Calculated properties

formula, space group, system, functional, remark, result
Au3Cu, Pm-3m, "+2% biaxial strain in the (110) plane, other dimensions held", PET-OMat-S (machine-learned potential), -, elastic strain energy 11.39 meV/atom; ⟨σ_∥⟩ (tension positive) 5.173 GPa
monoclinic RbSc5Te8, "C2/m, monoclinic", under uniaxial strain of -1% in the [100] direction, MACE-MPA-0+D3(BJ) (machine-learned potential), -, elastic strain energy 0.447 meV/atom; uniaxial stress σ (positive in tension) -0.477 GPa
tetragonal Co2HfIn2Ir2Zr, "P-4m2, tetragonal", "(001) plane strained biaxially by -2.4%, remaining dimensions unchanged", SevenNet-0 (machine-learned potential), -, elastic strain energy 22.18 meV/atom; ⟨σ_∥⟩ (tension positive) -9.505 GPa
monoclinic CaGa4O7, "C2/c, monoclinic", "+2.4% strain along the [100] axis, no transverse cell relaxation", DFT (r2SCAN), -, elastic strain energy 3.456 meV/atom; uniaxial stress σ (positive in tension) 3.581 GPa
trigonal As2Te, "P-3m1, trigonal", "+1.5% strain along the [1-100] axis, no transverse cell relaxation", SCAN+rVV10, -, elastic strain energy 1.867 meV/atom; uniaxial stress σ (positive in tension) 1.708 GPa
tetragonal NiRhTi4, "P4/mmm, tetragonal", "(001) plane strained biaxially by -3%, remaining dimensions unchanged", PET-OMAD-S (machine-learned potential), -, elastic strain energy 29.68 meV/atom; ⟨σ_∥⟩ (tension positive) -11.72 GPa
ilmenite-type NiO3Ti, -, under uniaxial strain of +1% in the [0001] direction, rigid-ion Morse (force field), -, elastic strain energy 0.819 meV/atom; uniaxial stress σ (positive in tension) 2.520 GPa
orthorhombic MnO4S, "Cmcm, orthorhombic", "+1.5% shear, axes [010] and [100]", MACE-MPA-0 (machine-learned potential), -, elastic strain energy 0.215 meV/atom; τ_shear 0.354 GPa
trigonal Ag2BaMgO8V2, "P-3, trigonal", "+1.6% strain along the [0001] axis, no transverse cell relaxation", DFT (r2SCAN), -, elastic strain energy 1.018 meV/atom; uniaxial stress σ (positive in tension) 1.881 GPa
cubic CuIr7, "Fm-3m, cubic", "(001) biaxial strain, ε = -2%", DFT (PBEsol), -, elastic strain energy 18.96 meV/atom; ⟨σ_∥⟩ (tension positive) -11.41 GPa
monoclinic CdPb2S6Sn3, "C2/m, monoclinic", under uniaxial strain of -2% in the [100] direction, PET-OMAD-S (machine-learned potential), -, elastic strain energy 2.239 meV/atom; uniaxial stress σ (positive in tension) -1.480 GPa
RhSb2, P21/c, -2.4% uniaxial strain along [100], PET-MAD-S 1.6 (machine-learned potential), -, elastic strain energy 5.994 meV/atom; uniaxial stress σ (positive in tension) -3.517 GPa
Hf3S8Ti, -, "sheet, strained +1.5% along both in-plane axes", PET-OMat-S (machine-learned potential), -, elastic strain energy 4.784 meV/atom; mean normal membrane stress (tension positive) 1.327 N/m
sigma-phase AlTa2, -, "(001) plane strained biaxially by +2.4%, remaining dimensions unchanged", DFT (r2SCAN), doubtful, elastic strain energy 25.39 meV/atom
triclinic AsGa3In3NP4, "P1, triclinic", "(010) plane strained biaxially by +1.5%, remaining dimensions unchanged", DFT (r2SCAN), -, elastic strain energy 5.743 meV/atom; ⟨σ_∥⟩ (tension positive) 2.774 GPa
hexagonal C2GePTi4, "P-6m2, hexagonal", under uniaxial strain of -1% in the [11-20] direction, PET-MAD-S 1.6 (machine-learned potential), -, elastic strain energy 0.905 meV/atom; uniaxial stress σ (positive in tension) -2.218 GPa